Simulation summary

| crystal | symmetry | method | anisotropy field μ0H_A (self-consistent r2SCAN) [T] | dimensionless magnetic hardness calculated self-consistently with r²SCAN | upper bound on the magnetic energy product calculated self-consistently with r²SCAN [kJ/m³] | magnetic polarization (J = μ_0M) from r2SCAN [T] |
|---|---|---|---|---|---|---|
| tetragonal Fe2NiIr | P4/mmm, No. 123 | DFT-r2SCAN | 9.2 | 1.59 | 660 | 1.82 |
| orthorhombic Mn5RhIr2 | Cmmm, No. 65 | DFT-r2SCAN | 40.2 | 6.73 | 39 | 0.44 |
| tetragonal Fe2NiIrAl | I4mm, No. 107 | DFT-r2SCAN | 4.1 | 1.25 | 333 | 1.29 |
| rhombohedral MnTcO3 | R-3, No. 148 | DFT-r2SCAN | 7.4 | 3.00 | 34 | 0.41 |
| tetragonal TaCo2Ir | P4/mmm, No. 123 | DFT-r2SCAN | 41.8 | 7.68 | 25 | 0.35 |
| W2Fe3Si | P63/mmc | DFT-r2SCAN | -37.4 | 0.00 | 0 | 1.13 |
| rhombohedral PbMnI4 | R-3m, No. 166 | DFT-r2SCAN | 0.4 | 0.84 | 13 | 0.26 |